First-principles data

According to r2SCAN, vanadium replacing In in rhombohedral indium gallium zinc oxide (R3m, no. 160) (ordered structure, charge state +1, 1 unpaired electron) has a d(V–O) for the 5th–6th nearest O atoms of 2.05 angstrom and a radial spring constant between vanadium and the 5th to 6th closest oxygen atoms of 1.5 eV/Å².